{"formula": "FeNi4Pd2Pt", "sg": "Pmmm", "xc": "r2SCAN", "net spin moment [μB per atom]": 0.92}
{"formula": "As3NaZn4", "sg": "R-3m", "case": "+1.6% uniaxial strain along [11-20]", "xc": "PBEsol", "calculated E_gap [eV]": 0.00}
{"formula": "hcp Fe", "sg": "P63/mmc", "case": "+3% uniaxial strain along [1-100]", "xc": "r2SCAN", "mean strain normal to the load axis [%]": -0.639}
{"formula": "Pd7Ni3", "sg": "C2/m", "xc": "PBEsol", "calculated E_gap [eV]": 0.00}
{"formula": "Br6CrMn2", "sg": "C2/m", "xc": "B1WC", "calculated E_gap [eV]": 2.25}
{"formula": "RbInHf2O6", "sg": "P4/mmm", "xc": "MACE-MPA-0 (machine-learned potential)", "remark": "without LO-TO splitting", "ω_max(Γ) [1/cm]": 624}
{"formula": "Re4CrSi3", "sg": "I4/mcm", "xc": "PBEsol", "formation enthalpy [eV atom⁻¹]": -0.22}
{"formula": "Ba3P4Pd2", "sg": "C2/m", "xc": "PBEsol", "calculated density [g cm⁻³]": 5.985, "mean nearest-neighbour distance [Å]": 2.659, "cell parameter a [Å]": 11.77, "b [Å]": 4.164, "lattice parameter c [Å]": 8.499, "β (conventional cell) [degrees]": 93.78}
{"formula": "Ag7Ni2", "sg": "I4/mmm", "case": "started as Immm", "xc": "SOGGA11", "net spin moment [μB per atom]": 0.11}
{"formula": "OPbTeZn", "sg": "P63mc", "xc": "evGW0@PBEsol", "calculated E_gap [eV]": 1.60}
{"formula": "O2Ti(B)", "sg": "C2/m", "measured": "TiO2 (anatase, I41/amd): hole mass 0.8 m_e", "xc": "LDA", "m_h* (harmonic average over directions) [mₑ]": 3.663}
{"formula": "Ba2CuFeO3S", "sg": "P4/nmm", "case": "on the lattice of Sr2CuFeO3S", "xc": "PBEsol", "calculated E_gap [eV]": 0.00}
{"formula": "Fe4MnPt3", "sg": "Pm", "case": "-1% biaxial strain in the (001) plane", "xc": "PBEsol", "cell parameter a [Å]": 2.627, "b [Å]": 8.387, "lattice parameter c [Å]": 4.523, "calculated density [g cm⁻³]": 14.39, "mean nearest-neighbour distance [Å]": 2.492, "min. Mn–1NN distance [Å]": 2.422}
{"formula": "CTe2", "sg": "P42/mnm", "xc": "rVV10", "remark": "doubtful: two programs disagree under rVV10", "conduction-band effective mass [mₑ]": 0.52}
{"formula": "Ni4Cd3Al", "sg": "I4/mmm", "case": "on the lattice of Pd4Cd3Al", "xc": "MACE-MPA-0 (machine-learned potential)", "VRH shear modulus G [GPa]": 21.90, "isotropic Young's modulus in the Voigt–Reuss–Hill (VRH) scheme [GPa]": 57.32, "elastic tensor component C11 [GPa]": 83.55, "elastic tensor component C12 [GPa]": 19.73, "elastic tensor component C13 [GPa]": 45.14, "elastic tensor component C33 [GPa]": 62.56}
{"formula": "BaMgO8SSe", "sg": "R3", "case": "at 5 GPa", "xc": "HSE06", "calculated E_g (direct) [eV]": 6.699}
{"formula": "Hf2In2O7", "sg": "C2/m", "case": "on the lattice of Ga2Hf2O7", "xc": "PBEsol", "conduction-band effective mass [mₑ]": 0.38}
{"formula": "PPd3Pt", "sg": "C2/m", "xc": "PBEsol", "density of electronic states g(E) within roughly 0.2 eV on either side of the Fermi level [states/eV per atom]": 0.431}
{"formula": "Mo3Pt2W3", "sg": "P-4m2", "xc": "r2SCAN", "density of electronic states g(E) within roughly 0.2 eV on either side of the Fermi level [states/eV per atom]": 0.752}
{"formula": "Co2O4PdSi", "sg": "Fmm2", "xc": "HSE06", "net spin moment [μB per atom]": 0.75}
{"formula": "BiIrS", "sg": "P213", "case": "-2.4% uniaxial strain along [001]", "xc": "r2SCAN+D3(BJ)+SOC", "conduction-band effective mass [mₑ]": 0.38}
{"formula": "BiSc4Se3", "sg": "Pmmm", "case": "+2.4% uniaxial strain along [010], other dimensions held", "xc": "LAK", "density of electronic states g(E) within roughly 0.2 eV on either side of the Fermi level [states/eV per atom]": 0.574}
{"formula": "Fe2Ge3Nb2Sc2Si", "sg": "Cm", "case": "+1.5% biaxial strain in the (100) plane", "xc": "r2SCAN", "density of electronic states g(E) within roughly 0.2 eV on either side of the Fermi level [states/eV per atom]": 0.660, "E_strained − E_unstrained [meV atom⁻¹]": 5.792, "average in-plane stress (tensile positive) [GPa]": 3.794}
{"formula": "Ge2NiPtZr2", "sg": "R3m", "xc": "MACE-MPA-0 (machine-learned potential)", "formation enthalpy [eV atom⁻¹]": -0.85}
{"formula": "Ag2WBr6", "sg": "R-3", "case": "+1.5% biaxial strain in the (0001) plane", "xc": "r2SCAN+rVV10", "volume [Å3/atom]": 27.2}
{"formula": "Cs3F3O3Te", "sg": "R3", "xc": "SevenNet-l3i5 (machine-learned potential)", "remark": "without LO-TO splitting", "ω_max(Γ) [1/cm]": 735}
{"formula": "BrCl3Cs2I2Sn", "sg": "Fmm2", "xc": "PBEsol", "volume [Å3/atom]": 35.9}
{"formula": "AlCrF6", "sg": "P4/mmm", "case": "P4/mmm order with 67% unlike pairs", "xc": "HLE17", "net spin moment [μB per atom]": 0.38}
{"formula": "B2Nb", "sg": "P63/mmc", "xc": "SCAN", "density of electronic states g(E) within roughly 0.4 eV on either side of the Fermi level [states/eV per atom]": 0.110}
{"formula": "B8CrW", "sg": "Pmn21", "case": "at 12 GPa", "xc": "PBEsol", "density of electronic states g(E) within roughly 0.4 eV on either side of the Fermi level [states/eV per atom]": 0.108}
{"formula": "IrV7", "sg": "Im-3m", "xc": "PBEsol+SOC", "calculated E_gap [eV]": 0.00}
{"formula": "MgSn2Te4Zn", "sg": "P2/m", "xc": "PET-MAD-S 1.6 (machine-learned potential)", "B_0 [GPa]": 44}